r2SCAN run on a-InGaZnO4 obtained at a quenching rate of 3 K ps⁻¹, O atom (bonded to 2 Ga and 1 Zn; 2.33 Å from the defect) at an O vacancy with one H 4.4 Å away (charge +1; as H on metal; the missing O was bonded to 2 Ga and 1 Zn; the metals nearest to the vacant site are Ga at 1.8 Å, Ga at 2.0 Å, Zn at 2.7 Å, Zn at 2.9 Å and Zn at 3.2 Å) (remark: such values missed their lab check; a learned potential made the glass; the sign means little, as η is near 1) finished: ¹⁷O QCC (C_Q) = 5.45 MHz, electric-field-gradient (EFG) asymmetry η = 0.96
HSE06 on r2SCAN geometries run on amorphous 1:2:1 indium-gallium-zinc oxide, O atom (bonded to 2 Ga and 1 Zn; 2.53 Å from the defect) at an O vacancy (charge 0; the missing O was bonded to 1 In and 2 Ga; nearest metals Ga at 1.5 Å, Ga at 1.8 Å, In at 2.9 Å, In at 2.9 Å and Zn at 3.2 Å) (remark: such values missed their lab check; a learned potential made the glass) finished: ¹⁷O QCC (C_Q) = 5.59 MHz
r2SCAN run on a-InGaO (In:Ga = 1:1), O atom (bonded to 3 In and 1 Ga; 3.21 Å from the defect) at an O vacancy holding one H (charge +1; as H on metal; the missing O was bonded to 2 In and 2 Ga; nearest metals Ga at 1.6 Å, In at 2.2 Å, In at 2.3 Å, Ga at 2.6 Å and Ga at 3.6 Å) (remark: such values missed their lab check; a learned potential made the glass) finished: ¹⁷O QCC (C_Q) = -2.90 MHz, electric-field-gradient (EFG) asymmetry η = 0.37
LAK on r2SCAN geometries run on a-InGaO (In:Ga = 1:5), O atom (bonded to 1 In and 2 Ga; 3.55 Å from the defect) at interstitial H (charge +1; as a hydroxyl; nearest metals Ga at 2.5 Å, In at 2.6 Å, Ga at 2.6 Å, Ga at 2.7 Å and In at 2.8 Å) (remark: such values missed their lab check; a learned potential made the glass) finished: ¹⁷O QCC (C_Q) = 4.62 MHz
HSE06 on r2SCAN geometries run on a-InGaO (In:Ga = 1:2), O atom (bonded to 2 In and 2 Ga at 1.91 to 2.39 Å), undefected host, quenched structure no. 3 (remark: such values missed their lab check; a learned potential made the glass) finished: ¹⁷O QCC (C_Q) = 2.93 MHz
HSE06 on r2SCAN geometries run on a-GaZnO (Ga:Zn = 1:2), O atom (bonded to 2 Ga and 1 Zn at 1.84 to 1.95 Å) (the higher in coupling of 2 such), undefected host, quenched structure no. 4 (remark: such values missed their lab check; a learned potential made the glass) finished: ¹⁷O QCC (C_Q) = 6.50 MHz
r2SCAN run on amorphous 2:1:3 indium-gallium-zinc oxide, O atom (bonded to 1 Ga and 2 Zn at 1.79 to 1.96 Å), undefected host, quenched structure no. 7 (remark: such values missed their lab check; a learned potential made the glass) finished: ¹⁷O QCC (C_Q) = 4.68 MHz, electric-field-gradient (EFG) asymmetry η = 0.61
HSE06 on r2SCAN geometries run on amorphous 3:2:1 indium-gallium-zinc oxide, O atom (bonded to 3 In; 2.82 Å from the defect) at an O vacancy holding one H (charge -1; as H on metal; the missing O was bonded to 4 In; nearest metals In at 1.9 Å, In at 2.1 Å, In at 2.4 Å, In at 2.9 Å and Ga at 3.5 Å) (remark: such values missed their lab check; a learned potential made the glass; it may ionize in a larger cell; metals trap two of the electrons, and in HSE06 such forms are almost never as stable as charge +1) finished: ¹⁷O QCC (C_Q) = 4.48 MHz
r2SCAN run on amorphous In-Zn oxide (In:Zn = 1:2), O atom (of a hydroxyl; neighbours Zn at 1.97 Å (which has 4 O), Zn at 2.02 Å (4 O), Zn at 2.14 Å (4 O); H at 0.969 Å; 0.97 Å from the defect) at interstitial H (charge -1; as a hydroxyl; nearest metals Zn at 2.5 Å, Zn at 2.6 Å, Zn at 2.7 Å, Zn at 2.8 Å and Zn at 2.9 Å) (remark: such values missed their lab check; a learned potential made the glass; it may ionize in a larger cell; metals trap two of the electrons, and in HSE06 such forms are almost never as stable as charge +1; includes a lasting rearrangement of the glass) finished: ¹⁷O QCC (C_Q) = -6.78 MHz, electric-field-gradient (EFG) asymmetry η = 0.12
LAK on r2SCAN geometries run on amorphous 4:1:1 indium-gallium-zinc oxide, O atom (bonded to 2 In and 1 Ga; 3.09 Å from the defect) at an O vacancy with one H 4.2 Å away (charge -1; as H on metal; the missing O was bonded to 1 In and 2 Ga; the metals nearest to the vacant site are Zn at 1.7 Å, In at 1.8 Å, In at 2.3 Å, In at 2.4 Å and Ga at 3.5 Å) (remark: such values missed their lab check; a learned potential made the glass; metals trap two of the electrons, and in HSE06 such forms are almost never as stable as charge +1) finished: ¹⁷O QCC (C_Q) = 3.53 MHz
r2SCAN run on a-InGaO (In:Ga = 2:1), O atom (bonded to 3 In and 1 Ga; 3.00 Å from the defect) at an O vacancy holding two H (charge +2; as one H on metal and a hydroxyl; the missing O was bonded to 2 In and 1 Ga; nearest metals Ga at 1.9 Å, In at 2.2 Å, In at 2.2 Å, In at 3.4 Å and In at 3.7 Å) (remark: such values missed their lab check; a learned potential made the glass) finished: ¹⁷O QCC (C_Q) = -3.19 MHz, electric-field-gradient (EFG) asymmetry η = 0.53
r2SCAN run on a-GaZnO (Ga:Zn = 5:1), O atom (bonded to 2 Ga and 1 Zn; 3.95 Å from the defect) at interstitial H (charge -1; as H on metal; nearest metals Ga at 1.6 Å, Ga at 2.7 Å, Ga at 3.2 Å, Ga at 3.2 Å and Zn at 3.4 Å) (remark: such values missed their lab check; a learned potential made the glass; usually not the lowest form at this charge; includes a lasting rearrangement of the glass) finished: ¹⁷O QCC (C_Q) = 5.55 MHz, electric-field-gradient (EFG) asymmetry η = 0.36
r2SCAN run on amorphous 1:4:1 indium-gallium-zinc oxide, O atom (bonded to 2 In and 1 Ga at 1.85 to 2.19 Å), undefected host, quenched structure no. 6 (remark: such values missed their lab check; a learned potential made the glass) finished: ¹⁷O QCC (C_Q) = 5.09 MHz, electric-field-gradient (EFG) asymmetry η = 0.33
r2SCAN run on amorphous In-Ga-Zn oxide (In:Ga:Zn = 5:1:6), O atom (bonded to 1 In and 3 Zn; 2.84 Å from the defect) at an O vacancy holding two H (charge 0; as two H on metals; the missing O was bonded to 4 Zn; nearest metals Zn at 1.9 Å, Zn at 1.9 Å, Zn at 1.9 Å, Zn at 2.2 Å and Ga at 3.5 Å) (remark: such values missed their lab check; a learned potential made the glass) finished: ¹⁷O QCC (C_Q) = 2.07 MHz, electric-field-gradient (EFG) asymmetry η = 0.60
LAK on r2SCAN geometries run on a-InZnO (In:Zn = 1:5), O atom (bonded to 4 Zn; 2.87 Å from the defect) at an O vacancy holding one H (charge +1; as H on metal; the missing O was bonded to 2 In and 2 Zn; nearest metals Zn at 2.0 Å, Zn at 2.0 Å, In at 2.2 Å, In at 2.9 Å and Zn at 3.2 Å) (remark: such values missed their lab check; a learned potential made the glass) finished: ¹⁷O QCC (C_Q) = -1.88 MHz
LAK on r2SCAN geometries run on a-InZnO (In:Zn = 2:1), O atom (of a hydroxyl; neighbours Zn at 2.05 Å (which has 5 O), In at 2.20 Å (6 O); H at 0.969 Å; 0.97 Å from the defect) at interstitial H (charge +1; as a hydroxyl; nearest metals Zn at 2.4 Å, In at 2.6 Å, In at 2.8 Å, In at 2.8 Å and In at 3.4 Å) (remark: such values missed their lab check; a learned potential made the glass; includes a lasting rearrangement of the glass) finished: ¹⁷O QCC (C_Q) = -6.93 MHz, electric-field-gradient (EFG) asymmetry η = 0.60
r2SCAN run on amorphous In-Ga-Zn oxide (In:Ga:Zn = 1:3:2), O atom (bonded to 1 In, 1 Ga and 2 Zn; 2.54 Å from the defect) at an O vacancy with one H 3.9 Å away (charge -1; as H on metal; the missing O was bonded to 1 Ga and 3 Zn; the metals nearest to the vacant site are Ga at 1.6 Å, Zn at 1.6 Å, Ga at 2.0 Å, Ga at 3.2 Å and Ga at 3.3 Å) (remark: such values missed their lab check; a learned potential made the glass; it may ionize in a larger cell; metals trap two of the electrons, and in HSE06 such forms are almost never as stable as charge +1; the sign means little, as η is near 1) finished: ¹⁷O QCC (C_Q) = -3.29 MHz, electric-field-gradient (EFG) asymmetry η = 0.99
r2SCAN run on amorphous 2:3:1 indium-gallium-zinc oxide, O atom (bonded to 1 In, 1 Ga and 1 Zn at 1.81 to 2.07 Å), undefected host, quenched structure no. 8 (remark: such values missed their lab check; a learned potential made the glass) finished: ¹⁷O QCC (C_Q) = 4.32 MHz, electric-field-gradient (EFG) asymmetry η = 0.09
HSE06 on r2SCAN geometries run on a-GaZnO (Ga:Zn = 2:1), O atom (bonded to 3 Ga; 3.55 Å from the defect) at interstitial H (charge -1; as H on metal; nearest metals Ga at 1.6 Å, Ga at 2.5 Å, Ga at 2.9 Å, Ga at 3.0 Å and Ga at 3.2 Å) (remark: such values missed their lab check; a learned potential made the glass; usually not the lowest form at this charge) finished: ¹⁷O QCC (C_Q) = 6.11 MHz
r2SCAN run on amorphous 1:3:6 indium-gallium-zinc oxide, O atom (bonded to 3 Zn; 3.58 Å from the defect) at interstitial H (charge +1; as a hydroxyl; nearest metals Zn at 2.3 Å, Zn at 2.4 Å, Zn at 2.5 Å, Ga at 2.8 Å and Zn at 2.8 Å) (remark: such values missed their lab check; a learned potential made the glass) finished: ¹⁷O QCC (C_Q) = 4.39 MHz, electric-field-gradient (EFG) asymmetry η = 0.30
HSE06 on r2SCAN geometries run on a-GaZnO (Ga:Zn = 1:1), O atom (bonded to 3 Ga; 3.54 Å from the defect) at an O vacancy (charge +2; the missing O was bonded to 2 Ga and 1 Zn; nearest metals Zn at 2.1 Å, Ga at 2.1 Å, Ga at 2.5 Å, Ga at 3.1 Å and Ga at 3.7 Å) (remark: such values missed their lab check; a learned potential made the glass; includes a lasting rearrangement of the glass) finished: ¹⁷O QCC (C_Q) = 4.44 MHz
HSE06 on r2SCAN geometries run on amorphous In-Zn oxide (In:Zn = 5:1), O atom (bonded to 3 In and 1 Zn at 2.01 to 2.50 Å), defect-free, quenched sample 7 (remark: such values missed their lab check; a learned potential made the glass) finished: ¹⁷O QCC (C_Q) = 2.98 MHz
r2SCAN run on a-InGaO (In:Ga = 3:1), O atom (bonded to 4 In at 2.07 to 2.36 Å), undefected host, quenched structure no. 8 (remark: such values missed their lab check; a learned potential made the glass) finished: ¹⁷O QCC (C_Q) = -1.55 MHz, electric-field-gradient (EFG) asymmetry η = 0.89
HSE06 on r2SCAN geometries run on amorphous In-Ga-Zn oxide (In:Ga:Zn = 3:1:1), O atom (bonded to 4 In; 2.84 Å from the defect) at an O vacancy with one H 2.8 Å away (charge -1; as H on metal; the missing O was bonded to 3 In; the metals nearest to the vacant site are In at 1.6 Å, In at 1.8 Å, In at 2.3 Å, In at 3.2 Å and Ga at 3.6 Å) (remark: such values missed their lab check; a learned potential made the glass; it may ionize in a larger cell; metals trap two of the electrons, and in HSE06 such forms are almost never as stable as charge +1) finished: ¹⁷O QCC (C_Q) = 2.28 MHz